DFT results

A dilute solid solution of gallium in CrB-type YGe in Cmcm, #63 was studied in DFT-r2SCAN (remark: it replaces Ge), where its heat of solution ΔH$_{sol}$ at the solubility limit equals 0.01 eV and its volume change ΔV equals 1.8 Å³ per solute atom.
A (100)-oriented surface of Ba$_{2}$VO(PO$_{4}$)$_{2}$ in C2/c, #15 (top layer O, then O and Ba, from the bulk band edges) was studied in r2SCAN+U, where its VBM depth below vacuum equals 5.06 eV.